{"formula": "a Ge dangling bond (backed by two Ge and one O) with added Br near the interface of GeO2 on Ge(001)", "case": "0.8 Å into the Ge from interface 1", "xc": "HSE06", "remark": "one site in one model; shallow levels aren't counted; a lower structure may be missing", "stable charge across the gap of Ge [e]": 0.00}